[MACE-MPA-0 (machine-learned potential)] CrPt2Al4 [R-3m]: shear modulus (Hill average) = 79.71 GPa, Young's modulus (Hill average) = 203.6 GPa, elastic constant C11 = 267.8 GPa, elastic constant C12 = 109.4 GPa, elastic constant C13 = 84.51 GPa, elastic constant C33 = 277.0 GPa
[PET-OMAD-S (machine-learned potential)] ZrAuSn [P6_3mc]: shear modulus (Hill average) = 46.35 GPa, Young's modulus (Hill average) = 122.0 GPa, energy relative to the Pnma structure = -3.09 meV/atom, Poisson's ratio (Hill average) = 0.317, longitudinal speed of sound in a polycrystal = 3.937 km/s, transverse speed of sound in a polycrystal = 2.040 km/s